1. a-InGaZnO (In:Ga:Zn = 4:1:1), 12 non-hydroxyl O atoms (those within 4 Å of the defect) at interstitial H (charge -1; as a hydroxyl; nearest metals Zn at 2.4 Å, In at 2.5 Å, Zn at 2.7 Å, In at 2.8 Å and In at 3.0 Å): r2SCAN meta-GGA (remark: not checked against measurements; a learned potential made the glass; it may ionize in a larger cell; metals trap two of the electrons, and in HSE06 such forms are almost never as stable as charge +1; without the cell's charged background, about 0.2 eV higher per unit of positive charge) mean initial-state ΔE_B(O 1s) relative to the same atoms with no defect -0.04 eV
2. amorphous In-Ga-Zn oxide (In:Ga:Zn = 2:3:1), 12 O atoms (those within 4 Å of the defect) at an O vacancy (charge +2; the missing O was bonded to 2 In, 1 Ga and 1 Zn; nearest metals In at 2.1 Å, Ga at 2.2 Å, In at 2.3 Å, Zn at 2.6 Å and In at 3.2 Å): r2SCAN meta-GGA (remark: not checked against measurements; a learned potential made the glass; without the cell's charged background, about 0.2 eV higher per unit of positive charge) mean initial-state ΔE_B(O 1s) relative to the same atoms with no defect 0.20 eV
3. a-InGaZnO (In:Ga:Zn = 1:3:2), 10 O atoms (those within 4 Å of the defect) at an O vacancy (charge +2; the missing O was bonded to 1 In, 1 Ga and 2 Zn; nearest metals Ga at 1.9 Å, Zn at 2.3 Å, Zn at 2.3 Å, In at 2.8 Å and Zn at 3.4 Å): r2SCAN meta-GGA (remark: not checked against measurements; a learned potential made the glass; without the cell's charged background, about 0.2 eV higher per unit of positive charge) mean initial-state ΔE_B(O 1s) relative to the same atoms with no defect 0.12 eV
4. a-InGaZnO (In:Ga:Zn = 1:4:1), 10 O atoms (those within 4 Å of the defect) at an O vacancy holding one H (charge +1; as H on metal; the missing O was bonded to 2 Ga and 1 Zn; nearest metals Zn at 1.6 Å, Ga at 1.7 Å, Ga at 3.1 Å, Ga at 3.1 Å and Ga at 3.3 Å): r2SCAN meta-GGA (remark: not checked against measurements; a learned potential made the glass; without the cell's charged background, about 0.2 eV higher per unit of positive charge) mean initial-state ΔE_B(O 1s) relative to the same atoms with no defect -0.30 eV
5. In-Zn-O in the amorphous phase (In:Zn at. ratio 5:1), 12 non-hydroxyl O atoms (those within 4 Å of the defect) at interstitial H (charge +1; as a hydroxyl; nearest metals Zn at 2.5 Å, Zn at 2.5 Å, In at 2.7 Å, In at 2.7 Å and In at 2.8 Å): r2SCAN meta-GGA (remark: not checked against measurements; a learned potential made the glass; without the cell's charged background, about 0.2 eV higher per unit of positive charge) mean initial-state ΔE_B(O 1s) relative to the same atoms with no defect -0.08 eV
6. amorphous In-Zn oxide (In:Zn = 1:2), 13 non-hydroxyl O atoms (those within 4 Å of the defect) at interstitial H (charge +1; as a hydroxyl; nearest metals Zn at 2.4 Å, Zn at 2.5 Å, Zn at 2.5 Å, In at 2.6 Å and Zn at 2.6 Å): r2SCAN meta-GGA (remark: not checked against measurements; a learned potential made the glass; without the cell's charged background, about 0.2 eV higher per unit of positive charge) mean initial-state ΔE_B(O 1s) relative to the same atoms with no defect 0.12 eV
7. amorphous In-Zn oxide (In:Zn = 1:5), 11 non-hydroxyl O atoms (those within 4 Å of the defect) at interstitial H (charge -1; as a hydroxyl; nearest metals Zn at 2.5 Å, Zn at 2.6 Å, Zn at 2.6 Å, Zn at 2.7 Å and In at 2.7 Å): r2SCAN meta-GGA (remark: not checked against measurements; a learned potential made the glass; it may ionize in a larger cell; metals trap two of the electrons, and in HSE06 such forms are almost never as stable as charge +1; includes a lasting rearrangement of the glass; without the cell's charged background, about 0.2 eV higher per unit of positive charge) mean initial-state ΔE_B(O 1s) relative to the same atoms with no defect -0.12 eV
8. amorphous In-Zn oxide (In:Zn = 1:1), 12 non-hydroxyl O atoms (those within 4 Å of the defect) at interstitial H (charge -1; as a hydroxyl; nearest metals Zn at 2.3 Å, In at 2.5 Å, Zn at 2.5 Å, Zn at 2.7 Å and In at 3.0 Å): r2SCAN meta-GGA (remark: not checked against measurements; a learned potential made the glass; it may ionize in a larger cell; metals trap two of the electrons, and in HSE06 such forms are almost never as stable as charge +1; includes a lasting rearrangement of the glass; without the cell's charged background, about 0.2 eV higher per unit of positive charge) mean initial-state ΔE_B(O 1s) relative to the same atoms with no defect 0.04 eV
9. Ga-Zn-O in the amorphous phase (Ga:Zn at. ratio 5:1), 12 O atoms (those within 4 Å of the defect) at an O vacancy (charge 0; the missing O was bonded to 3 Ga and 1 Zn; nearest metals Ga at 1.4 Å, Ga at 1.8 Å, Zn at 2.6 Å, Ga at 2.8 Å and Ga at 3.5 Å): r2SCAN meta-GGA (remark: not checked against measurements; a learned potential made the glass; includes a lasting rearrangement of the glass) mean initial-state ΔE_B(O 1s) relative to the same atoms with no defect -0.08 eV
10. In-Ga-O in the amorphous phase (In:Ga at. ratio 3:1), 12 O atoms (those within 4 Å of the defect) at an O vacancy holding one H (charge -1; as H on metal; the missing O was bonded to 4 In; nearest metals In at 2.0 Å, In at 2.3 Å, In at 2.3 Å, In at 2.3 Å and In at 3.6 Å): r2SCAN meta-GGA (remark: not checked against measurements; a learned potential made the glass; it may ionize in a larger cell; metals trap two of the electrons, and in HSE06 such forms are almost never as stable as charge +1; without the cell's charged background, about 0.2 eV higher per unit of positive charge) mean initial-state ΔE_B(O 1s) relative to the same atoms with no defect -0.06 eV
11. Ga-Zn-O in the amorphous phase (Ga:Zn at. ratio 2:1), 13 O atoms (those within 4 Å of the defect) at an O vacancy (charge 0; the missing O was bonded to 2 Ga and 1 Zn; nearest metals Ga at 1.5 Å, Ga at 1.6 Å, Zn at 2.4 Å, Zn at 3.1 Å and Ga at 3.2 Å): r2SCAN meta-GGA (remark: not checked against measurements; a learned potential made the glass) mean initial-state ΔE_B(O 1s) relative to the same atoms with no defect -0.01 eV
12. In-Ga-O in the amorphous phase (In:Ga at. ratio 1:1), 13 O atoms (those within 4 Å of the defect) at an O vacancy holding one H (charge -1; as H on metal; the missing O was bonded to 2 In and 2 Ga; nearest metals Ga at 2.3 Å, In at 2.3 Å, Ga at 2.5 Å, In at 2.7 Å and Ga at 2.8 Å): r2SCAN meta-GGA (remark: not checked against measurements; a learned potential made the glass; it may ionize in a larger cell; metals trap two of the electrons, and in HSE06 such forms are almost never as stable as charge +1; without the cell's charged background, about 0.2 eV higher per unit of positive charge) mean initial-state ΔE_B(O 1s) relative to the same atoms with no defect -0.14 eV